Calculated properties

gas-phase dissociative electron attachment e⁻ + ZnHPh → ZnPh⁻ + H
functional: B2GP-PLYP-D3(BJ)//ωB97X-D3(BJ)
remark: not checked against measurements
0 K thermochemical threshold energy: 2.15 eV